Simulation summary

Within PBEsol ΔSCF on r2SCAN+rVV10 geometries, a Cl atom (bonded to Ti, and to Ni of the surface) of intact adsorbed TiCl4 on clean NiSi(010) (Pnma setting, b the shortest axis) (surface coverage 0.89 nm⁻²) (remark: its lab check passed, but had no case like this; the thin slab distorts; the surface is metastable, as it has a lower form; may be in another magnetic state; at best metastable, as a reacted form is lower) is found to have an E_B(Cl 2p3/2) (E_F = 0, calibrated to one experimental line) of 198.62 eV.

A Cl atom (bonded to Si, and to Ir of the surface; Cl-Si 2.43 Å, Cl-surface Ir 2.42 Å; one of 2 alike) of intact adsorbed SiHCl3 on bare Ir(111) (coverage 0.98 per nm²) was studied in RPBE ΔSCF on r2SCAN+rVV10 geometries (remark: its lab check passed, but had no case like this; partly dissociated, with a bond stretched by over 18%; at best metastable, as a reacted form is lower), where its E_B(Cl 2p3/2) (E_F = 0, calibrated to one experimental line) equals 198.15 eV.

A Cl atom (bonded to Nb; Cl-Nb 2.27 Å; one of 3 alike) of gaseous niobium pentachloride (NbCl5) (single molecule in vacuum) was studied in r2SCAN ΔSCF on r2SCAN+rVV10 geometries (remark: its lab check passed, but lacked some of these elements), where its Cl 2p3/2 BE (vs. E_vac, one-point calibration to experiment) equals 206.10 eV, its ΔBE(Cl 2p3/2) vs. Cl bonded to H in HCl(g) equals -1.29 eV, its Cl 2p3/2 initial-state shift vs. H-bound Cl in HCl(g) equals 0.60 eV and its final-state component ΔE_final of the Cl 2p3/2 shift from Cl bonded to H in HCl gas equals -1.89 eV.

Within PBEsol ΔSCF on r2SCAN+rVV10 geometries, a Cl atom (in Cl2MoO; bonded to Mo; accepting an H bond from O; one of 2 alike) of the adsorbed product of the step O-H* + O-MoOCl3* → (O)2MoOCl2* + HCl (earlier: MoOCl4 binds at O-H and loses Cl as HCl) on amorphous SiO2 with 4.1 OH per nm² (coverage 0.69 per nm²) (remark: its lab check passed, but had no case like this; one small patch, and a learned potential made the glass; the surface is metastable, as it has a lower form; the product may have lower forms) is found to have a Cl 2p3/2 BE (vs. E_vac of the adsorbate-free surface, one-point calibration to experiment) of 204.99 eV.